Calculated properties

DFT-r2SCAN run on alpha-SnO in P4/nmm, K on Sn's site, charge -1 (remark: such values missed their lab check, which had only other elements) finished: initial-state Sn 3d binding-energy shift from the perfect crystal (mean over 4 atoms 3.6 Å from the defect's centre) = -0.07 eV, initial-state Sn 3d binding-energy shift from the perfect crystal (mean over 4 atoms 3.7 Å from the defect's centre) = -0.38 eV, initial-state Sn 3d binding-energy shift from the perfect crystal (mean over 3 atoms 3.8 Å from the defect's centre) = -0.36 eV